{"compound": "trigonal Zr₂MoCN₂", "space_group": "P3m1", "method": "PBEsol", "density [g/cm³]": 7.765, "mean distance to the nearest neighbour [Å]": 2.209, "lattice constant a [Å]": 3.193, "lattice constant c [Å]": 7.712, "mean distance from the Zr site to its 6 nearest neighbours [Å]": 2.265}
{"compound": "tetragonal Mg₂Ni", "space_group": "I4/mcm", "measured": "Mg2Ni (hexagonal, P6222): density 3.43 g/cm³ (calculated from unit cell)", "method": "LDA", "density [g/cm³]": 3.692, "mean distance to the nearest neighbour [Å]": 2.594, "lattice constant a [Å]": 6.093, "lattice constant c [Å]": 5.201, "shortest distance from Ni to another atom [Å]": 2.594}
{"compound": "Ba2ZrRuO6", "space_group": "P4/mmm", "method": "PBEsol", "remark": "not the ground state", "density [g/cm³]": 6.811, "mean distance to the nearest neighbour [Å]": 2.189, "lattice constant a [Å]": 4.095, "lattice constant c [Å]": 8.184, "mean distance from the Ru site to its 6 nearest neighbours [Å]": 2.028}
{"compound": "CrSi2-type TaGe₂", "measured": "density 11.392 g/cm³ (CrSi2 type, X-ray density), a = 4.95, c = 6.74 Å (hexagonal)", "method": "r2SCAN", "density [g/cm³]": 11.26, "mean distance to the nearest neighbour [Å]": 2.660, "lattice constant a [Å]": 4.972, "lattice constant c [Å]": 6.742, "shortest distance from Ta to another atom [Å]": 2.674}
{"compound": "zinc-blende ZnTe", "measured": "density 5.7 g/cm³ (300 K), a = 6.103 Å (cubic)", "method": "PBE", "density [g/cm³]": 5.423, "mean distance to the nearest neighbour [Å]": 2.677, "lattice constant a [Å]": 6.183, "mean distance from the Te site to its 4 nearest neighbours [Å]": 2.677}
{"compound": "PbBeS2", "space_group": "I4/mcm", "method": "r2SCAN", "density [g/cm³]": 6.022, "mean distance to the nearest neighbour [Å]": 2.392, "lattice constant a [Å]": 7.135, "lattice constant c [Å]": 6.074, "mean distance from the Be site to its 4 nearest neighbours [Å]": 2.177}
{"compound": "monoclinic Ta₄NbV₃C₄", "space_group": "Pm", "method": "r2SCAN", "density [g/cm³]": 11.01, "mean distance to the nearest neighbour [Å]": 2.099, "lattice constant a [Å]": 4.815, "lattice constant b [Å]": 3.060, "lattice constant c [Å]": 10.42, "β of the conventional cell [°]": 92.26}
{"compound": "orthorhombic ZrHfSiGe", "space_group": "Pmm2", "method": "r2SCAN", "density [g/cm³]": 8.326, "mean distance to the nearest neighbour [Å]": 2.715, "lattice constant a [Å]": 3.925, "lattice constant b [Å]": 7.528, "lattice constant c [Å]": 5.001, "mean distance from the Hf site to its 12 nearest neighbours [Å]": 3.001}
{"compound": "orthorhombic Li₄SnSiP₄", "space_group": "Amm2", "method": "PBEsol", "density [g/cm³]": 2.749, "mean distance to the nearest neighbour [Å]": 2.397, "lattice constant a [Å]": 10.36, "lattice constant b [Å]": 3.225, "lattice constant c [Å]": 10.80, "mean distance from the Sn site to its 7 nearest neighbours [Å]": 2.904}
{"compound": "hexagonal LiCe₂ZnIn₂", "space_group": "P6̄m2", "method": "PBE", "density [g/cm³]": 6.793, "mean distance to the nearest neighbour [Å]": 2.886, "lattice constant a [Å]": 5.026, "lattice constant c [Å]": 6.505, "mean distance from the Ce site to its 14 nearest neighbours [Å]": 3.320}
{"compound": "rhombohedral AlCu", "space_group": "R3̄m", "measured": "AlCu (body-centered orthorhombic): density 5.13 g/cm³", "method": "PBEsol", "density [g/cm³]": 5.610, "mean distance to the nearest neighbour [Å]": 2.586, "lattice constant a [Å]": 2.755, "lattice constant c [Å]": 12.23, "mean distance from the Al site to its 12 nearest neighbours [Å]": 2.670}
{"compound": "hexagonal Ti₃Pt₃GeSi₂", "space_group": "P6̄", "method": "PBE", "density [g/cm³]": 10.32, "mean distance to the nearest neighbour [Å]": 2.520, "lattice constant a [Å]": 6.500, "lattice constant c [Å]": 3.770, "mean distance from the Pt site to its 12 nearest neighbours [Å]": 2.791}
{"compound": "orthorhombic In₂O₃", "space_group": "Pnma", "measured": "In2O3 (D5_3, Ia-3): density 7.179 g/cm³", "method": "PBE", "density [g/cm³]": 7.243, "mean distance to the nearest neighbour [Å]": 2.132, "lattice constant a [Å]": 5.856, "lattice constant b [Å]": 3.246, "lattice constant c [Å]": 13.39, "shortest distance from In to another atom [Å]": 2.110}
{"compound": "rutile WO2", "space_group": "P42/mnm", "measured": "WO2 (P21/c): density 11.05 g/cm³", "method": "PBE", "density [g/cm³]": 10.56, "mean distance to the nearest neighbour [Å]": 1.984, "lattice constant a [Å]": 5.008, "lattice constant c [Å]": 2.707, "mean distance from the W site to its 6 nearest neighbours [Å]": 2.036}
{"compound": "c-HfO₂", "measured": "density 10.3 g/cm³ (fluorite, high-temperature phase)", "method": "r2SCAN", "remark": "doubtful: two programs disagree under PBEsol", "density [g/cm³]": 10.80}
{"compound": "rock-salt BaS", "space_group": "Fm3̄m", "system": "under biaxial strain of +0.5% in the (001) plane", "measured": "unstrained BaS (cubic, Fm-3m): density 4.25 g/cm³ (298 K)", "method": "PBEsol", "density [g/cm³]": 4.333, "mean distance to the nearest neighbour [Å]": 3.176, "shortest distance from S to its first shell of neighbours [Å]": 3.176, "longest distance from S to its first shell of neighbours [Å]": 3.197, "strain normal to the (001) plane [%]": -0.158}